DFT results

formula	method	result
homogeneous gas-phase protolytic reaction between Ti(NH2)3F and NH3 producing Ti(NH2)4 and HF	ωB97X-D3(BJ)	Ti–F interatomic distance for the bond that reacts in the first reactant 1.79 Å; Mayer bond order of the first reactant's reacting titanium–fluorine bond 0.89; Hirshfeld partial charge on the Ti atom of the first reactant 0.63 e; length of the hydrogen–nitrogen bond that reacts in the second reactant 1.01 Å; MBO(H–N) for the reacting bond in the second reactant 1.00
vapor-phase ligand metathesis of TiF4 with In(CH3)3 giving Ti(CH3)F3 and In(CH3)2F	ωB97X-D3(BJ)	Ti–F interatomic distance for the bond that reacts in the first reactant 1.74 Å; Mayer bond order of the first reactant's reacting titanium–fluorine bond 0.98; Hirshfeld partial charge on the Ti atom of the first reactant 0.84 e; length of the indium–carbon bond that reacts in the second reactant 2.15 Å; MBO(In–C) for the reacting bond in the second reactant 1.03; In Hirshfeld charge (reactant 2) 0.60 e